{"compound": "calcite-type GaBO3", "space_group": "R-3c", "method": "HSE06", "computed bandgap energy [eV]": 6.3}
{"compound": "Mo₇TaK₈O₂₄", "space_group": "P4/mmm, tetragonal", "method": "r2SCAN", "computed bandgap energy [eV]": 0.0}
{"compound": "Ta₂Ti₂LaLi₃O₁₂", "space_group": "Pn3̄, cubic", "method": "HSE06", "computed minimum direct band gap [eV]": 3.93, "computed band gap including spin-orbit coupling [eV]": 3.88, "D_calc [g/cc]": 6.26, "energy above the lowest-energy combination of other phases [meV/atom]": 42}
{"compound": "Pt2SnS6", "space_group": "P-3m1", "method": "TASK", "computed difference between the minimum direct gap and the fundamental gap with the TASK functional [eV]": 0.56}
{"compound": "In₂ZnGeN₄", "space_group": "I4̄2m, tetragonal", "method": "r2SCAN+rVV10", "atomic volume [Å³/atom]": 13}
{"compound": "(202̄1)-oriented rhenium triboride surface", "space_group": "P6̄m2, hexagonal", "method": "r2SCAN", "E_surf [J m-2]": 3.4}
{"compound": "SnInAuTe₄", "space_group": "I4̄, tetragonal", "system": "temperature: 900, bands: hse06, carriers: electrons, doping: 19", "method": "AMSET without the carriers' screening of phonons (r2SCAN's bands fitted to HSE06's, with spin-orbit coupling)", "polar optical phonon scattering rate of electrons in the pure crystal at 900 K [per ps]": 53.6, "Seebeck coefficient calculated with AMSET at 900 K and an electron concentration of 10¹⁹ cm⁻³ [μV/K]": -276}
{"compound": "HgCsP", "space_group": "Cmcm, orthorhombic", "system": "temperature: 300", "method": "Boltzmann equation in PET-MAD, on a structure that the potential relaxed and DFT didn't", "wave-like tunneling fraction of κL at room temperature from the Boltzmann transport equation with a machine learning potential [%]": 8.58, "four-phonon scattering fraction for heat-carrying phonons at room temperature (BTE, MLIP) [%]": 16.7, "cutoff MFP giving half of the total lattice thermal conductivity at room temperature by the BTE with a machine-learned force field [nm]": 6.3, "a-axis lattice thermal conductivity at room temperature (BTE, machine-learned potential) [W/mK]": 0.84, "lattice thermal conductivity along the b axis at room temperature from the Boltzmann transport equation with a machine-learning potential [W/mK]": 0.47, "c-axis lattice thermal conductivity at room temperature from the Boltzmann transport equation with a machine-learned potential [W/mK]": 1.11}
{"compound": "MgBe7O8", "space_group": "P3m1", "method": "r2SCAN", "net magnetic moment μ [μB/atom]": 0.0}
{"compound": "NbSbO₅", "space_group": "P2₁/c, monoclinic", "method": "HSE06", "κph(300 K) along a from HSE06 Boltzmann transport calculations [W/mK]": 10.08, "HSE06-BTE κl ∥ b at room temperature [W/mK]": 14.05, "HSE06 lattice thermal conductivity κ_lat in the c direction at room temperature from the phonon Boltzmann equation [W/mK]": 16.41, "phonon MFP at 50% of cumulative κL at room temperature from the HSE06 Boltzmann transport equation [nm]": 70.4, "direction-averaged LTC in the isotopically pure limit at room temperature (phonon BTE at the HSE06 level) [W/mK]": 13.17, "four-phonon scattering fraction for heat-carrying phonons at room temperature (BTE, HSE06) [%]": 3.0}
{"compound": "CuGe3Si", "space_group": "R-3m", "method": "r2SCAN", "atomic volume [Å³/atom]": 20}
{"compound": "(110)-oriented orthorhombic silver niobium oxide surface", "space_group": "Pbcm, orthorhombic", "method": "r2SCAN", "E_surf [J m-2]": 0.8}